First-principles data

When tr3-calcium disilicide is calculated with r2SCAN+rVV10, the width of the clear window above the lowest plasmon is 0.09 eV, the width of the hyperbolic range of photon energy is 0.08 eV, the chroma C* is 5, the lightness L* is 71, the redness a* is -1 and the yellowness b* is -5.
When Na<sub>2</sub>Ta<sub>3</sub>O<sub>6</sub> (#182) is calculated with r2SCAN+rVV10, the width of the clear window above the lowest plasmon is 1.91 eV, the width of the hyperbolic range of photon energy is 0.59 eV, the chroma C* is 8, the lightness L* is 49, the redness a* is 0.00 and the yellowness b* is -8.
When CaTaN<sub>2</sub> (#166) is calculated with r2SCAN+rVV10, the width of the clear window above the lowest plasmon is 0.00 eV, the width of the hyperbolic range of photon energy is 0.48 eV, the chroma C* is 2, the lightness L* is 57, the redness a* is 2 and the yellowness b* is 0.00.
We ran r2SCAN on PtB (P63/mmc) and found that its width of the clear window above the lowest plasmon is 0.00 eV, its width of the hyperbolic range of photon energy is 0.00 eV, its least plasma energy over polarisations is 7.19 eV and its plasmonic quality −ε1/ε2 at 633 nm is 0.00.
When 2H-tantalum disulphide (#194) is calculated with r2SCAN, the width of the clear window above the lowest plasmon is 0.59 eV, the width of the hyperbolic range of photon energy is 0.52 eV, the chroma C* is 8, the lightness L* is 55, the redness a* is 2 and the yellowness b* is -8.
We ran r2SCAN on Li<sub>4</sub>H<sub>3</sub> (#160) and found that its width of the clear window above the lowest plasmon is 2.45 eV, its width of the hyperbolic range of photon energy is 1.52 eV, its chroma C* is 30, its lightness L* is 38, its redness a* is 30 and its yellowness b* is 1.
When Ti<sub>2</sub>O<sub>3</sub>F (#12) is calculated with r2SCAN+rVV10, the width of the clear window above the lowest plasmon is 1.41 eV, the width of the hyperbolic range of photon energy is 0.93 eV, the chroma C* is 35, the lightness L* is 58, the redness a* is 2 and the yellowness b* is 35.
When Na<sub>4</sub>RhH<sub>4</sub> (#87) is calculated with r2SCAN+rVV10, the width of the clear window above the lowest plasmon is 1.75 eV, the width of the hyperbolic range of photon energy is 1.06 eV, the chroma C* is 15, the lightness L* is 65, the redness a* is -4 and the yellowness b* is 14.
When delta-titanium(III) nitride is calculated with r2SCAN, the width of the clear window above the lowest plasmon is 0.00 eV, the width of the hyperbolic range of photon energy is 0.00 eV, the chroma C* is 54, the lightness L* is 87, the redness a* is -3 and the yellowness b* is 54.
When Ca<sub>2</sub>InS<sub>3</sub> (#139) is calculated with r2SCAN+rVV10, the width of the clear window above the lowest plasmon is 0.95 eV, the width of the hyperbolic range of photon energy is 1.32 eV, the chroma C* is 16, the lightness L* is 44, the redness a* is -3 and the yellowness b* is -15.
We ran r2SCAN+rVV10 on BeTeCl<sub>2</sub> (#119) and found that its width of the clear window above the lowest plasmon is 3.17 eV, its width of the hyperbolic range of photon energy is 1.95 eV, its chroma C* is 2, its lightness L* is 88, its redness a* is 0.00 and its yellowness b* is -2.
When Tl<sub>2</sub>MgCl<sub>2</sub> (#166) is calculated with r2SCAN, the width of the clear window above the lowest plasmon is 0.31 eV, the width of the hyperbolic range of photon energy is 2.67 eV, the chroma C* is 5, the lightness L* is 79, the redness a* is 4 and the yellowness b* is -3.
We ran r2SCAN on Li5MgSn2 (I-42d) and found that its width of the clear window above the lowest plasmon is 0.69 eV, its width of the hyperbolic range of photon energy is 0.00 eV, its chroma C* is 21, its lightness L* is 68, its redness a* is -4 and its yellowness b* is -20.
When Cu2HgS3 (Imm2) is calculated with r2SCAN, the width of the clear window above the lowest plasmon is 0.36 eV, the width of the hyperbolic range of photon energy is 0.00 eV, the chroma C* is 50, the lightness L* is 46, the redness a* is 49 and the yellowness b* is -6.
We ran r2SCAN on In<sub>2</sub>TeS (#166) and found that its width of the clear window above the lowest plasmon is 0.00 eV, its width of the hyperbolic range of photon energy is 0.00 eV, its chroma C* is 17, its lightness L* is 64, its redness a* is -8 and its yellowness b* is -15.
When Cu<sub>3</sub>S<sub>8</sub> (#148) is calculated with r2SCAN, the width of the clear window above the lowest plasmon is 0.00 eV, the width of the hyperbolic range of photon energy is 0.00 eV, the chroma C* is 35, the lightness L* is 44, the redness a* is 34 and the yellowness b* is -8.
We ran r2SCAN on Ni<sub>3</sub>Be<sub>2</sub>Si<sub>4</sub> (#164) and found that its width of the clear window above the lowest plasmon is 0.00 eV, its width of the hyperbolic range of photon energy is 0.00 eV, its chroma C* is 35, its lightness L* is 72, its redness a* is 33 and its yellowness b* is 13.
We ran r2SCAN on Hg<sub>3</sub>AsF<sub>6</sub> (#71) and found that its width of the clear window above the lowest plasmon is 3.08 eV, its width of the hyperbolic range of photon energy is 3.87 eV, its chroma C* is 2, its lightness L* is 66, its redness a* is -1 and its yellowness b* is 2.
We ran r2SCAN+rVV10 on BiZnF<sub>6</sub> (#83) and found that its width of the clear window above the lowest plasmon is 5.24 eV, its width of the hyperbolic range of photon energy is 0.46 eV, its chroma C* is 20, its lightness L* is 34, its redness a* is 5 and its yellowness b* is 20.
When K2SbTe3 (P4/nmm) is calculated with r2SCAN+rVV10, the width of the clear window above the lowest plasmon is 0.10 eV, the width of the hyperbolic range of photon energy is 3.90 eV, the chroma C* is 0.00, the lightness L* is 86, the redness a* is 0.00 and the yellowness b* is 0.00.
We ran r2SCAN+rVV10 on KLi<sub>2</sub>Ni<sub>2</sub>N<sub>2</sub> (#65) and found that its width of the clear window above the lowest plasmon is 0.69 eV, its width of the hyperbolic range of photon energy is 3.42 eV, its chroma C* is 2, its lightness L* is 70, its redness a* is 0.00 and its yellowness b* is -2.
When Na<sub>5</sub>SbF<sub>4</sub> (#164) is calculated with r2SCAN+rVV10, the width of the clear window above the lowest plasmon is 0.02 eV, the width of the hyperbolic range of photon energy is 1.53 eV, the chroma C* is 18, the lightness L* is 68, the redness a* is -18 and the yellowness b* is 1.
When AgGaCl<sub>5</sub> (#5) is calculated with r2SCAN+rVV10, the width of the clear window above the lowest plasmon is 2.46 eV, the width of the hyperbolic range of photon energy is 1.77 eV, the chroma C* is 22, the lightness L* is 47, the redness a* is 15 and the yellowness b* is 16.
When Hg<sub>3</sub>PClF<sub>5</sub> (#8) is calculated with r2SCAN+rVV10, the width of the clear window above the lowest plasmon is 1.82 eV, the width of the hyperbolic range of photon energy is 3.66 eV, the chroma C* is 3, the lightness L* is 70, the redness a* is 3 and the yellowness b* is 1.
When LiWO<sub>3</sub> (#161) is calculated with r2SCAN, the width of the clear window above the lowest plasmon is 1.75 eV, the width of the hyperbolic range of photon energy is 0.09 eV, the chroma C* is 71, the lightness L* is 64, the redness a* is 21 and the yellowness b* is 68.
We ran r2SCAN on SrCu<sub>2</sub>O<sub>3</sub> (#47) and found that its width of the clear window above the lowest plasmon is 0.00 eV, its width of the hyperbolic range of photon energy is 2.20 eV, its chroma C* is 15, its lightness L* is 62, its redness a* is 3 and its yellowness b* is 15.
We ran r2SCAN+rVV10 on NaCaTa<sub>2</sub>N<sub>4</sub> (#166) and found that its width of the clear window above the lowest plasmon is 0.91 eV, its width of the hyperbolic range of photon energy is 0.00 eV, its chroma C* is 16, its lightness L* is 55, its redness a* is -4 and its yellowness b* is -15.
We ran r2SCAN+rVV10 on TlPbTe<sub>2</sub>F<sub>2</sub> (#11) and found that its width of the clear window above the lowest plasmon is 0.00 eV, its width of the hyperbolic range of photon energy is 2.40 eV, its chroma C* is 34, its lightness L* is 84, its redness a* is -10 and its yellowness b* is 33.
We ran r2SCAN on K<sub>2</sub>Sr<sub>2</sub>Sb<sub>4</sub>I<sub>3</sub> (#139) and found that its width of the clear window above the lowest plasmon is 0.00 eV, its width of the hyperbolic range of photon energy is 2.48 eV, its chroma C* is 22, its lightness L* is 82, its redness a* is -4 and its yellowness b* is 21.
We ran r2SCAN+rVV10 on Ca<sub>2</sub>AcCu<sub>3</sub>O<sub>6</sub> (#12) and found that its width of the clear window above the lowest plasmon is 0.29 eV, its width of the hyperbolic range of photon energy is 1.53 eV, its chroma C* is 18, its lightness L* is 41, its redness a* is 16 and its yellowness b* is -9.
When BaPdP (#194) is calculated with r2SCAN, the width of the clear window above the lowest plasmon is 0.00 eV, the width of the hyperbolic range of photon energy is 0.56 eV, the chroma C* is 10, the lightness L* is 74, the redness a* is -3 and the yellowness b* is 9.
We ran r2SCAN on Rb<sub>3</sub>Cl<sub>2</sub> (#166) and found that its width of the clear window above the lowest plasmon is 5.30 eV, its width of the hyperbolic range of photon energy is 1.24 eV, its chroma C* is 63, its lightness L* is 52, its redness a* is -19 and its yellowness b* is 60.